compound; space group; case; functional; remark; result
the gas-phase ion-pair formation e⁻ + Nb(OH) → Nb⁺ + OH⁻ + e⁻; -; -; B2GP-PLYP-D3(BJ)//ωB97X-D3(BJ); "not checked against measurements; an atom's spin-orbit lowering may be too small"; thermochemical threshold energy at 0 K 9.70 eV
wurtzite AgI, 180° domain wall, (11-20) wall plane; -; a-plane (armchair) inversion domain boundary, +3% basal-plane biaxial strain; LDA on r2SCAN+rVV10 geometries; not checked against measurements; "wall energy 30.2 mJ/m²; barrier for the whole wall to move one step 43.9 mJ/m²"
clean silicon (001) surface with a 2×1 reconstruction; -; "reaction PH3(g) → PH2* + H* (dissociative adsorption; PH2 goes to the Si atom and H to the Sn atom) at the two atoms of one dimer (bare Si and bare Sn), in-plane supercell area 2.36 nm²"; r2SCAN+rVV10; this method missed its lab check on barriers; "activation barrier (from the adsorbed state) 1.12 eV; transition-state energy (relative to the separated reactants) -0.31 eV; reverse barrier 1.27 eV"
Cu; Fm-3m, no. 225; kink on the close-packed B-type step (triangular microfacet) on the (111) surface, non-reconstructed (9 11 5) vicinal model, 6.3 Å between kinks, 7.3 Å terraces, Cu site with CN = 6 for r_cut = 3.03 Å; PBEsol; -; "outward displacement from the bulk site (normal to the vicinal surface) -0.16 Å; mean change in its bond lengths from the bulk -2.8 %; centre of its occupied d states (relative to the Fermi level) -2.33 eV"
formation of the [WO2(C2H4NO2)(OH)2]⁻ anion by H⁺ release from aqueous [WO2(C2H4NO2)(OH)(H2O)]; -; ligand, in any protonation state: glycinate; ωB97M-V/SMD//B3LYP-D4 with 12 explicit outer waters; "this method missed its lab check; the method's mean absolute error on like measurements is 1.6 log units"; "pKa at 25 °C 2.2; standard Gibbs energy of reaction at 25 °C 12.6 kJ/mol"
WF6 adsorbed on the clean W(110) surface; -; molecular adsorbate, areal density 0.88 nm⁻²; RPA@PBEsol//r2SCAN+rVV10; "not checked against measurements; the RPA's k-mesh may be too coarse; at best metastable, as a reacted form is lower in r2SCAN+rVV10"; adsorption energy (negative if bound) -1.66 eV
InGaZnO4; P2/m; S on O's site, with its cations ordered, on the O site with 3 In + 1 Zn neighbours at a mean 2.12 Å, net spin 0 μB at charge +4 and 1 μB at charge +3; DD-r2SCAN; "it has rearranged away from the named sites; one charge is never the lowest (negative U); an unsure charge correction; such values missed their lab check"; "relaxation energy (charge +4, from the geometry of charge +3) 2.93 eV; Huang Rhys factor (charge +4, from the geometry of charge +3) 64; effective phonon energy (charge +4, along the +4/+3 configuration coordinate) 44 meV; effective phonon energy (charge +3, along the +4/+3 configuration coordinate) 22 meV"
gaseous tin dichloride (SnCl2); -; Sn atom (bonded to 2 Cl), isolated-molecule calculation; r2SCAN ΔSCF on r2SCAN+rVV10 geometries; its calibration, in a metal, may not carry over; core-level Sn 3d5/2 binding energy (from the vacuum level, calibrated to one measured line) 494.23 eV
Cl-for-O substitution in amorphous Ga-Zn oxide with 1 Ga to every 5 Zn; -; in place of an O atom that had two Ga neighbors at 1.80 and 1.82 Å and one Zn neighbor at 1.96 Å; r2SCAN; "a learned potential made the glass; not checked against measurements; one site in one model"; "reaction energy of filling the O vacancy (negative if favourable) (from ½Cl2, charge 0 when empty and +1 when filled, Fermi level at the conduction band minimum) -1.17 eV; reaction energy of filling the O vacancy (negative if favourable) (from ½Cl2, charge +2 when empty and +1 when filled, Fermi level at the conduction band minimum) -2.15 eV"
the first transition state in the aqueous cleavage of the Si-H bond of Si(SiH3)(OH)2-H (a cluster model of silicon) by HF2⁻; -; "3 further explicit waters, etchant at 1 mol/L, associative path; at this point: Si-F forms"; ωB97M-V/SMD//B3LYP-D4; -; "Si-H Wiberg bond order (bond to the leaving group) 0.87; intrinsic atomic orbital charge on the central Si 1.22 e; intrinsic atomic orbital charge on the leaving H -0.20 e; Si-F Wiberg bond order (forming bond) 0.11"
GaN; P63mc; Fe on Ga's site at the threading edge (a-type) dislocation, Burgers vector 1/3⟨11-20⟩, line along [0001], glide plane (1-100), core structure: 5/7 ring, one defect per 10.4 Å of line; HSE06 on r2SCAN geometries; not checked against measurements; "most stable charge state (at the core, Fermi level 51% of the way up the gap) 1 e; most stable charge state (in the bulk, Fermi level 51% of the way up the gap) 0.00 e; transition level above the bulk valence band (+1/-1, at the core) 2.25 eV; transition level above the bulk valence band (0/-1, in the bulk) 2.73 eV"
the reaction Al(Me-amd)(CH3)* → Al(Me-amd)* + CH3* on Al/Ir-terminated IrAl(110); -; Me-amd: N,N'-dimethylacetamidinate; rev-vdW-DF2; -; "Al-C distance in the transition state (breaking bond) 3.11 Å; magnitude of the transition state's imaginary frequency (rigid slab) 33 cm-1; net Bader charge on the adsorbate in the transition state 1.00 e; zero-point correction to the forward barrier 0.00 eV"
monoclinic HfO2; P21/c, no. 14; He interstitial (He_i), most stable configuration on the diffusion path; HSE06; not checked against measurements; "lowest principal value of the elastic dipole (positive if it expands the crystal) (charge 0) 1.7 eV; middle principal value of the elastic dipole (positive if it expands the crystal) (charge 0) 3.2 eV; highest principal value of the elastic dipole (positive if it expands the crystal) (charge 0) 4.8 eV"
dissociative electron ionisation of an isolated RuOBr3 molecule giving neutral RuOBr2, Br⁺ and 2 outgoing electrons; -; -; PBE0-D3(BJ)//ωB97X-D3(BJ); "not checked against measurements; a ground state's spin is unsure"; thermochemical threshold energy at 0 K 13.76 eV
a-Si3N4 surface bearing 4.3 NH2 groups and 4.3 NH groups per nm²; -; "reaction Mo(CO)6 → MoC6O6(NH2)* (in which the surface's Si-N bond parts, with what it took from the surface in brackets) at a full inhibitor layer of butylamine (bound by BuNH2 → C4H11N*; 1.7 per nm²), less one molecule per cell,, 1.16 nm² surface unit cell, gas-phase pressure of 10 Pa"; transition-state theory on HSE06-D3(BJ)//r2SCAN+rVV10; "not checked against measurements; its edge-sharing tetrahedra may be unusually reactive; one patch of a glass that a learned potential made; the slab has a lower form; with estimated vibrations"; "log10 of the net rate per site in s⁻¹, ignoring competing reactions (150 °C) -9.2; log10 of the net rate per site in s⁻¹, ignoring competing reactions (250 °C) -7.8; log10 of the net rate per site in s⁻¹, ignoring competing reactions (350 °C) -7.0"
the aqueous cleavage of the Si-N bond of Si(NH2)2F-NHSiH3 (a cluster model of silicon nitride) by HF with H3PO4; -; 3 further explicit waters, etchant at 1 mol/L, its parts already together, associative path; r2SCAN-D4/SMD//B3LYP-D4; this method missed its lab check; "Gibbs energy of the reactant complex relative to the separated reactants (25 °C) -7.1 kJ/mol; Gibbs energy of the first transition state relative to the separated reactants (Si-F forms, 25 °C) 5.7 kJ/mol; Gibbs energy of the first intermediate relative to the separated reactants (adduct, 25 °C) -67.2 kJ/mol; Gibbs energy of the second intermediate relative to the separated reactants (adduct, 25 °C) -78.3 kJ/mol; Gibbs energy of the third transition state relative to the separated reactants (Si-O forms, 25 °C) -49.1 kJ/mol; Gibbs energy of the third intermediate relative to the separated reactants (adduct, 25 °C) -90.1 kJ/mol"
monoclinic ZrO2; P21/c, no. 14; Re-on-Zr substitution (Re_Zr), minimum-energy configuration at every charge state; HSE06; not checked against measurements; "transition level above valence band (+1/0) 3.00 eV; pressure coefficient of the transition level's height above the valence band (+1/0) 30 meV/GPa; pressure coefficient of the transition level's depth below the conduction band (+1/0) -33 meV/GPa"
Pt3Ge; I4/mcm; r2SCAN structure; HSE06; the lattice has imaginary phonons at 295 K in one or more functionals; "product ρλ of resistivity and mean free path (constant mean free path, along a) 73.3 ×10⁻¹⁶ Ω m²; product ρλ of resistivity and mean free path (constant mean free path, along c) 76.5 ×10⁻¹⁶ Ω m²; product ρλ of resistivity and mean free path (constant mean free path, from the conductivity's mean over directions) 74.4 ×10⁻¹⁶ Ω m²"
4H-SiC; -; Si vacancy, 4H phase, silicon k position, net charge +2 on the defect; PBEsol; "rough, as its electronic state depends on the k-points; a lower structure may have been missed; this charge state may not be the stable one"; "distance from the vacant site to C (the 3 nearest C) 2.12 Å; distance from the vacant site to C (the 4th nearest C) 2.16 Å"
Ni + Ta system (two neutral atoms in free space); -; lowest-energy electronic solution found, vs. two non-interacting atoms; scalar-relativistic MP2; not checked against measurements; "interaction energy (0.35 Å apart) 7312.0 eV; interaction energy (0.7 Å apart) 704.9 eV"
SiH2 adsorbed on fluorinated α-Al2O3(0001), with 15.3 bridging F per nm²; -; coverage 0.73 per nm², intact; HSE06-D3//r2SCAN+rVV10; "not checked against measurements; at best metastable, as a reacted form is lower in r2SCAN+rVV10"; adsorption energy (negative if bound) -0.38 eV
second intermediate in the aqueous cleavage of the Si-N bond of Si(NH2)2F-NHSiH3 (a cluster model of silicon nitride) by F⁻; -; "6 further explicit waters, etchant at 1 mol/L, associative path; at this point: adduct"; B3LYP-D4/C-PCM; -; "Si-N distance (bond to the leaving group) 1.774 Å; Si-O distance (new bond) 1.767 Å; angle between the new bond and the bond to the leaving group 92 degrees"
gaseous W(CO)4(SMe2)⁻; -; doublet, anion of: tetracarbonyl(dimethyl sulfide)tungsten; ωB97X-D3(BJ); -; "Hirshfeld charge on the W atom -0.08 e; least positive Hirshfeld charge on one carbonyl ligand -0.30 e; most positive Hirshfeld charge on one carbonyl ligand -0.23 e; Hirshfeld charge on the dimethyl sulfide ligand 0.14 e; Hirshfeld spin population on the W atom 0.38; lowest Hirshfeld spin population on one carbonyl ligand -0.06"
cassiterite (SnO2); -; Ti-on-Sn substitution (Ti_Sn), charge +1, spin 1/2, about C2v symmetry, nucleus: O with 2 Sn at 2.20 Å and 1 Ti at 2.21 Å, with the most spin; HSE06; -; "isotropic ¹⁷O hyperfine coupling a -51.9 MHz; axial ¹⁷O hyperfine coupling b (A∥ = a + 2b) -130 MHz; quadrupole coupling eQVzz/h of ¹⁷O -13.2 MHz; field-gradient asymmetry η 0.01; net spin on the atom (in its Voronoi cell) 0.889 electrons; net s spin on the atom (in its PAW sphere) 0.013 electrons"